We ran r2SCAN on HSE06 geometries on a Ru-for-Ge substitution in rutile germanium(IV) oxide (charge +1, spin 3/2, about D2h symmetry, nucleus: Ge with 6 O at 1.85 to 1.91 Å, 2.93 Å from the atom with the most spin, mean of 2 alike) and found that its ⁷³Ge quadrupolar coupling constant is 12.7 MHz and its site spin magnetisation (Voronoi-cell integration) is 0.012 electrons.